Simulation summary

## GaMe3 adsorbed on GaAs(100)-(2×2), ending in As-S pairs, coverage 0.78 per nm², intact
r2SCAN+rVV10 results
remark: at best metastable, as a reacted form is lower in r2SCAN+rVV10
shortest Ga-S bond length between adsorbate and surface: 2.69 Å
largest change in gallium-carbon bond length on adsorption: 0.023 Å